Computed values

baddeleyite-type hafnium oxide, Mn_Hf defect, total magnetization (μB): 4 for q = -1, 5 for q = -2 by r2SCAN (remark: such barriers missed their lab check, and real ones can be far lower) -> Marcus capture barrier (electron capture at charge -1) 0.14 eV
diamond cubic silicon (Fd-3m), Te_Si defect, total magnetization (μB): 0 for q = +2, 1 for q = +1 by r2SCAN (remark: such barriers missed their lab check, and real ones can be far lower) -> Marcus capture barrier (electron capture at charge +2) 1.30 eV, classical capture barrier from the configuration-coordinate curves (hole capture at charge +1) 1.06 eV, Marcus capture barrier (hole capture at charge +1) 1.39 eV